Simulation summary

Formula  Space group  Method  Remark  Formation energy referenced to the Pmmm phases of ZrGe2SiO8 and ZrHf2SiO8 [meV/atom]
ordered Zr0.5Hf0.5Ge0.5Si0.5O4  Pmmm, orthorhombic  DFT-PBE  doubtful: the cell and its end members may not have kept one structure  25.96